According to DFT (LDA), a neutral missing Ta atom (site 1 of 2) in Ta2Sn3SSe9 in P3m1 (periodic cell with 45 atoms) has a mean density of states in a window of roughly ±0.4 eV centred on EF of 0.305 states/eV per atom.
At the DFT (PBEsol) level, a (010)-oriented BeHg5Te6 surface in Cm (13.5-Å-thick slab) shows a surface energy per unit area of 0.16 J/m2.
According to vdW-DF-C09, a (101)-oriented ReCr2O6 surface in P42/mnm (8.0-Å-thick slab) has a VBM depth below vacuum of 4.28 eV.
According to TPSS, a neutral missing Cr atom in V6CrGe in Pm-3 (periodic cell with 32 atoms) has a mean density of states in a window of roughly ±0.4 eV centred on EF of 1.018 states/eV per atom.
At the hybrid DFT (HSE06) level, Ni substituting for Ta in Ta in Im-3m (1 in 32) (remark: doubtful) shows a mean density of states in a window of roughly ±0.4 eV centred on EF of 0.974 states/eV per atom.
At the HSE12s level, Rh6SnSb in Fm-3m shows a mean density of states in a window of roughly ±0.4 eV centred on EF of 0.515 states/eV per atom.
According to vdW-DF2, Sb substituting for Si (5-fold site) in CaCu4Si3 in P4/mmm (1 in 12) has a mean density of states in a window of roughly ±0.4 eV centred on EF of 0.341 states/eV per atom.
According to hybrid DFT (HSE06), a (010)-oriented Ag2CrGaF8 surface in Cmmm (11.4-Å-thick slab) has a conduction band minimum below the vacuum level of 4.00 eV.
According to DFT (r2SCAN), N replacing S (site 8 of 9) in a sheet of W2Mo3S9Se (doped with 5.56% nitrogen) (remark: doubtful) has a vacuum work function of 5.57 eV.
At the DFT (PBEsol) level, Ru2IrCo4 in Cm shows an a-axis lattice constant of 4.495 angstrom, a length of lattice vector b of 2.595 angstrom, a c lattice constant of 14.44 angstrom, a mass density of 12.49 g/cm³, a mean nearest-neighbour distance of 2.485 angstrom and an average bond length from Ir to its 12 closest atoms of 2.615 angstrom.
According to HSE03, LiLaRhSi2 in F222 has a mean density of states in a window of roughly ±0.4 eV centred on EF of 0.471 states/eV per atom.
At the HSE03 level, a (11-20)-oriented RuNiCu2 surface in R3m (5.1-Å-thick slab) (remark: doubtful: the cells may be in different spin or electronic states, so their differences needn't come from the stated change) shows a mean density of states in a window of roughly ±0.2 eV centred on EF of 0.518 states/eV per atom.
According to DFT (r2SCAN), a neutral missing Mo atom in Nb3W3Mo2 in R-3m (periodic cell with 32 atoms) (remark: doubtful: the average over energy may be far from the value at the Fermi level itself, and can even change the other way) has a mean density of states in a window of roughly ±0.4 eV centred on EF of 0.638 states/eV per atom.
At the DFT (PBEsol) level, LaBiO4 in C2/c shows a strong-absorption edge at α = 10 × 10⁴ cm⁻¹ of 2.022 eV, a reflectance R at λ = 589 nm of 22.05 %, an index of refraction at 589 nm of 2.663, an Im(ñ) at 589 nm of 0.498, an index of refraction at 193 nm of 2.366 and an Im(ñ) at 193 nm of 1.263.
At the SevenNet-l3i5 (machine-learned potential) level, N replacing O (next to 2 Hf and 1 Nb) in HfNbO4 in P-421m (1 out of 16) shows a substitution energy E_sub of 2.66 eV.
According to hybrid DFT (HSE06), a (100)-oriented LaAu2GaSn surface in P4/nmm (6.8-Å-thick slab) has a theoretical bandgap energy of 0.00 eV.
At the N12-SX level, the (110) surface of CdPo in F-43m (14.2 Å film) shows a theoretical direct band gap of 1.009 eV.
According to DFT (PBEsol), Cd replacing Sn (site 1 of 3) in Ba2Pt3AgSn4 in P-4m2 (1 out of 16) has a mean density of states in a window of roughly ±0.4 eV centred on EF of 0.513 states/eV per atom.
According to hybrid DFT (HSE06), PbF3 in Fm-3m has a conduction-band effective mass of 0.48 m0.
At the DFT (r2SCAN) level, Al replacing Zn in Y2NiZnO6 in R-3 (1 out of 4) shows an a-axis lattice constant of 5.405 angstrom, a c lattice constant of 12.55 angstrom, a mean dopant–neighbour distance over the 6 closest atoms of 1.909 angstrom and an atomic volume change ΔΩ/Ω0 of -0.997 %.
According to DFT (PBEsol), Y substituting for Sr (14-fold site) in Ba2Sr3InGa5 in P-6m2 (1 in 12) has a mean density of states in a window of roughly ±0.4 eV centred on EF of 0.586 states/eV per atom.
According to hybrid DFT (HSE06), the (100) surface of Rb2MgCl2Br2 in I4/mmm (10.0 Å film) has a mean nearest-neighbour distance of 2.782 angstrom, a slab thickness between the outermost nuclei of 7.845 angstrom and a min. internuclear distance of 2.447 angstrom.
At the rVV10 level, Ta replacing Nb (site 2 of 2) in Nb2Mo2S3Se5 in P3m1 (1 out of 6) shows a substitution energy E_sub of 0.11 eV.
According to vdW-DF-C09, Cd substituting for Pd in PtPd6Ag in Fm-3m (1 in 24) has a mean density of states in a window of roughly ±0.4 eV centred on EF of 1.277 states/eV per atom.
At the DFT (PBEsol) level, a (110)-oriented FeCo6Ni2 surface in Immm (9.3-Å-thick slab) shows a magnetization M of 1.58 μB/atom.
At the DFT (LDA) level, Cs replacing K in K2HfNbO6 in Fm-3m (1 out of 8) (remark: doubtful: it includes the strain energy of another functional's geometry) shows a substitution energy E_sub of 0.79 eV.
At the hybrid DFT (HSE06) level, the (100) surface of Rh3Sn4 in C2/m (6.3 Å film) (remark: doubtful: it includes the strain energy of another functional's geometry) shows a surface energy per unit area of 1.54 J/m2.
At the hybrid DFT (HSE06) level, Ta replacing Mg in MgB4 in Pnma (1 out of 8) shows a substitution energy E_sub of 2.63 eV.
According to r2SCAN+rVV10, BaOsF6 in R-3m (remark: doubtful) has a conduction-band effective mass of 7.20 m0.
According to DFT (PBEsol), a neutral Se-on-S antisite (site 3 of 4) in Pb7S4Se3 in P1 (28-atom cell) has a greatest distance moved by any host atom of 0.092 angstrom.
According to DFT (r2SCAN), Pb replacing Mg in Mg2TiSn in P4/mmm (1 out of 16) has a mean density of states in a window of roughly ±0.4 eV centred on EF of 0.623 states/eV per atom.
At the rev-vdW-DF2 level, a neutral missing W atom (site 1 of 2) in TaNbW2S8 in P3m1 (36-atom supercell, referenced to the pure elements) (remark: doubtful: it includes the strain energy of another functional's geometry) shows a defect formation energy of 5.60 eV.